Calculated properties

BaSrTi$_{2}$O$_{6}$ (space group Fm-3m, No. 225) | PET-OMAD-S (machine-learned potential) (remark: doubtful: the cell and its end members may not have kept one structure) | SrTiO$_{3}$–BaTiO$_{3}$ mixing energy (I4/mcm endmembers as reference) 6.867 meV atom⁻¹